* α-quartz SiO2 in P3221, C on Si's site next to interstitial Na, charge +1, atom: O with 1 C at 1.42 Å, 1 Si at 1.67 Å and 1 Na at 2.25 Å, 1.4 Å from the defect: DFT-r2SCAN Bader charge of O (ground state) -1.40 e, change in the Bader charge of O (from the perfect crystal) 0.23 e
* low-density amorphous InGaZnO$_4$ (5.24 g/cm³), O atom (bonded to 2 In and 1 Zn at 1.99 to 2.05 Å), melt-quench model no. 1, without defects: DFT-r2SCAN (remark: such values missed their lab check; a learned potential made the glass) quadrupole coupling C_Q of ¹⁷O 4.97 MHz, field-gradient asymmetry η 0.58